Simulation summary

compound & space group & method & shear modulus [GPa] & Young's modulus [GPa] \\
\hline
LiGaSe2 & P-4m2 & r2SCAN+rVV10 & 20 & 51 \\
Y3AsSe3 & I4132 & r2SCAN & 34 & 85 \\
La2Ti2O7 & P21 & r2SCAN & 69 & 179 \\
Cs13NaMgGe16 & P21/c & r2SCAN & 6 & 15 \\
monoclinic VO(AsO$_{4}$) (vanadyl arsenate) & Cc & r2SCAN+rVV10 & 42 & 102 \\
hexagonal niobium platinum carbide (Nb$_{2}$PtC) & P6$_{3}$/mmc & r2SCAN & 71 & 194 \\
orthorhombic S$_{2}$Sc$_{2}$Te & Fdd2 & r2SCAN & 34 & 83 \\
AlIrF6 & P21/c & r2SCAN & 47 & 112 \\
hexagonal lutetium cobalt iodide (Lu$_{2}$Co$_{2}$I) & P6$_{3}$/mmc & r2SCAN & 31 & 79 \\
Cd2SiO4 & Fd-3m & r2SCAN+rVV10 & 61 & 165 \\
CsSc13Ti6Se10S22 & P2/m & PBEsol & 13 & 32 \\
rhombohedral B$_{14}$Bi$_{7}$Fe$_{6}$LaO$_{42}$ & R$\bar{3}$ & r2SCAN+U & 57 & 149 \\